Computed values

HISS predicts that an As-on-Ga antisite defect (As$_\text{Ga}$) in CuAu-I ordered InGaAs$_2$ in P-4m2, No. 115 (M$_{tot}$ = 1 μ_B at q = +1, M$_{tot}$ = 0 μ_B at q = 0) has a mass-weighted displacement ΔQ between charge states +1 and 0 of 2.12 amu^½ Å and a maximum displacement of any atom between the q = +1 and q = 0 geometries of 0.09 Å.
r²SCAN gives Ta replacing Hf (Ta$_\text{Hf}$) in HfZrO$_4$ in Pc, No. 7 (M$_{tot}$ = 0 μ_B at q = +1, M$_{tot}$ = 1 μ_B at q = 0) a mass-weighted displacement ΔQ between charge states +1 and 0 of 1.46 amu^½ Å and a maximum displacement of any atom between the q = +1 and q = 0 geometries of 0.10 Å.
r²SCAN predicts that In on Zn's site next to a vacancy of Zn in wurtzite ZnO in P63mc (net spin 2 μB at charge +1 and 1 μB at charge 0) (remark: one charge would lose its carrier to a band; depends on the cell's size) has a mass-weighted displacement ΔQ between charge states +1 and 0 of 1.18 amu^½ Å and a maximum displacement of any atom between the q = +1 and q = 0 geometries of 0.07 Å.
DD-r2SCAN predicts that a Ge–Ge defect pair (Ge$_\text{Si}$–Ge$_\text{Si}$) in β-Si$_3$N$_4$ (total magnetic moment 1 μB for q = -1 and 0 μB for q = -2, metastable configuration at q = -1) (remark: it has rearranged away from the named sites; one charge is never the lowest (negative U)) has a mass-weighted displacement ΔQ between charge states -1 and -2 of 4.21 amu^½ Å and a maximum displacement of any atom between the q = -1 and q = -2 geometries of 0.47 Å.
HISS gives Li on Zn's site next to N on O's site in InGaZnO4 in P2/m (with its cations ordered, on the O site with 2 Ga + 2 Zn neighbours at a mean 2.03 Å, net spin 2 μB at charge +2 and 1 μB at charge +1, in a metastable form at charge +1) (remark: one charge is never the lowest (negative U)) a mass-weighted displacement ΔQ between charge states +2 and +1 of 5.55 amu^½ Å and a maximum displacement of any atom between the q = +2 and q = +1 geometries of 0.65 Å.
r²SCAN gives Rh replacing Sn (Rh$_\text{Sn}$) in rutile SnO$_2$ in P4$_2$/mnm, No. 136 (M$_{tot}$ = 1 μ_B at q = 0, M$_{tot}$ = 0 μ_B at q = -1) a mass-weighted displacement ΔQ between charge states 0 and -1 of 0.96 amu^½ Å and a maximum displacement of any atom between the q = 0 and q = -1 geometries of 0.06 Å.
HSE06 predicts that Ti replacing La (Ti$_\text{La}$) in hexagonal La$_2$O$_3$ in P-3m1, No. 164 (M$_{tot}$ = 0 μ_B at q = -1, M$_{tot}$ = 1 μ_B at q = -2) (remark: the spin is unsure) has a mass-weighted displacement ΔQ between charge states -1 and -2 of 2.96 amu^½ Å and a maximum displacement of any atom between the q = -1 and q = -2 geometries of 0.33 Å.
HSE06 predicts that substitutional N (N$_\text{C}$) in C in Fd-3m, No. 227 (M$_{tot}$ = 1 μ_B at q = 0, M$_{tot}$ = 0 μ_B at q = -1) has a mass-weighted displacement ΔQ between charge states 0 and -1 of 0.58 amu^½ Å and a maximum displacement of any atom between the q = 0 and q = -1 geometries of 0.13 Å.
HSE06 predicts that N on As's site next to a vacancy of As in zinc-blende GaAs in F-43m (net spin 0 μB at charge +3 and 1 μB at charge +2) (remark: one charge is never the lowest (negative U)) has a mass-weighted displacement ΔQ between charge states +3 and +2 of 5.05 amu^½ Å and a maximum displacement of any atom between the q = +3 and q = +2 geometries of 0.35 Å.
HISS gives Co replacing Al (Co$_\text{Al}$) in 2H-AlN (M$_{tot}$ = 4 μ_B at q = 0, M$_{tot}$ = 3 μ_B at q = -1) a mass-weighted displacement ΔQ between charge states 0 and -1 of 0.84 amu^½ Å and a maximum displacement of any atom between the q = 0 and q = -1 geometries of 0.11 Å.
HISS predicts that Tc on Al's site in α-Al2O3 in R-3c (net spin 1 μB at charge -1 and 0 μB at charge -2) has a mass-weighted displacement ΔQ between charge states -1 and -2 of 1.47 amu^½ Å and a maximum displacement of any atom between the q = -1 and q = -2 geometries of 0.10 Å.
HISS gives interstitial H in MgO in Fm-3m (net spin 1 μB at charge 0 and 0 μB at charge -1) (remark: one charge is never the lowest (negative U)) a mass-weighted displacement ΔQ between charge states 0 and -1 of 1.88 amu^½ Å and a maximum displacement of any atom between the q = 0 and q = -1 geometries of 0.17 Å.
DD-r2SCAN predicts that a vacancy–Cl defect pair (Vac$_\text{Si}$–Cl$_\text{C}$) in 4H-SiC (hk pair with h on the C sublattice and k on the Si sublattice, net magnetic moment 1 μB when the charge is 0 and 0 μB when it is -1) has a mass-weighted displacement ΔQ between charge states 0 and -1 of 0.81 amu^½ Å and a maximum displacement of any atom between the q = 0 and q = -1 geometries of 0.08 Å.
DD-r2SCAN gives a S-on-Zn antisite defect (S$_\text{Zn}$) in zinc-blende ZnS (M$_{tot}$ = 0 μ_B at q = +2, M$_{tot}$ = 1 μ_B at q = +1) (remark: the spin is unsure) a mass-weighted displacement ΔQ between charge states +2 and +1 of 5.76 amu^½ Å and a maximum displacement of any atom between the q = +2 and q = +1 geometries of 0.43 Å.
HISS predicts that an oxygen divacancy (Vac$_\text{O}$–Vac$_\text{O}$) in monoclinic HfO$_2$ (first O site 4-coordinate by Hf, mean 2.20 Å, second O site 3-coordinate by Hf, mean 2.08 Å, spin-only moments 1 μB (charge +1) and 0 μB (charge 0)) has a mass-weighted displacement ΔQ between charge states +1 and 0 of 3.01 amu^½ Å and a maximum displacement of any atom between the q = +1 and q = 0 geometries of 0.15 Å.
HSE06 gives a Zr–Al defect pair (Zr$_\text{Si}$–Al$_\text{Si}$) in α-quartz SiO$_2$ in P3$_2$21, No. 154 (total magnetic moment 2 μB for q = +1 and 1 μB for q = 0, metastable configuration at q = +1) (remark: the same atoms are lower as another defect) a mass-weighted displacement ΔQ between charge states +1 and 0 of 3.45 amu^½ Å and a maximum displacement of any atom between the q = +1 and q = 0 geometries of 0.27 Å.